When KPaPdSe3 [Cmcm, #63] is calculated with r2SCAN+rVV10, the calculated band gap is 0.63 eV.
We ran HSE06 on Cr3MnGa2 [P4mm] and found that its calculated band gap is 0.00 eV.
We ran HSE06 on BCl5Gd4 [C2/m, #12] and found that its calculated band gap is 0.00 eV.
We ran HSE06 on FeNa2O3 [P-1, #2] and found that its calculated band gap is 2.38 eV.
We ran r2SCAN on Ga4La2PdZn3 [P-4m2, #115] and found that its calculated band gap is 0.00 eV.
When MgTiWO6 [P-31c] is calculated with HSE06, the calculated band gap is 4.41 eV.
When AuSnTe3 [P-1, #2] is calculated with HSE06, the calculated band gap is 0.00 eV.
We ran HSE06 on BaNaP [P-62m, #189] and found that its calculated band gap is 1.55 eV.
When Ba3O6V [Cmc21, #36] is calculated with HSE06, the calculated band gap is 1.12 eV.
We ran HSE06 on CuPtSb [Cmce, #64] and found that its calculated band gap is 0.00 eV.
When NP3Sr6 [R-3, #148] is calculated with HSE06, the calculated band gap is 1.54 eV.
We ran r2SCAN on FePt9Al2 [P4/mmm] and found that its calculated band gap is 0.00 eV.
When Ti3Rh5Pd [P63/mcm] is calculated with r2SCAN, the calculated band gap is 0.00 eV.
When Nb5Ru6V [Immm, #71] is calculated with r2SCAN, the calculated band gap is 0.00 eV.
We ran r2SCAN+rVV10 on Br4CuKNa2 [Cmcm, #63] and found that its calculated band gap is 2.65 eV.
We ran HSE06 on Ba2CrO4 [Pnma, #62] and found that its calculated band gap is 3.27 eV.
We ran HSE06 on MnO6PtSb [Pc, #7] and found that its calculated band gap is 1.83 eV.
We ran HSE06 on PSSe2Tl [Immm, #71] and found that its calculated band gap is 1.86 eV.
We ran r2SCAN+rVV10 on B8S16 [P21/c, #14] and found that its calculated band gap is 2.66 eV.
We ran r2SCAN on AuGa4Pt3Y2 [P-4m2, #115] and found that its calculated band gap is 0.00 eV.
We ran HSE06 on MgMnO6Tl2 [R3, #146] and found that its calculated band gap is 2.43 eV.
We ran HSE06 on Ca2Fe5Mn3O24Sr6 [P2, #3] and found that its calculated band gap is 0.00 eV.
We ran r2SCAN on MoNb14V [P4/mmm, #123] and found that its calculated band gap is 0.00 eV.
When Cs2PaCl6 [P-3m1] is calculated with r2SCAN+rVV10, the calculated band gap is 1.28 eV.
When S6SbTl3Tm2 [C2/m, #12] is calculated with HSE06 (remark: 4f levels left out), the calculated band gap is 1.37 eV.
We ran HSE06 on ordered SrTe0.8Se0.2 [I4/mmm, #139] and found that its calculated band gap is 2.47 eV.
We ran HSE06 on NaAg(NO2)2 [Fdd2] and found that its calculated band gap is 3.78 eV.
We ran HSE06 on Cl6K2NaSb [P21/c, #14] and found that its calculated band gap is 4.19 eV.
When Cu3Mo2O8(OH)2 [P-1] is calculated with HSE06, the calculated band gap is 3.83 eV.
When Cl6Ga2Np [P42/mnm, #136] is calculated with r2SCAN+U, the calculated band gap is 1.24 eV.
When CaCl4Co [Cmcm, #63] is calculated with HSE06, the calculated band gap is 4.43 eV.
When CrMnSe4 [P2/m, #10] is calculated with r2SCAN+rVV10, the calculated band gap is 0.00 eV.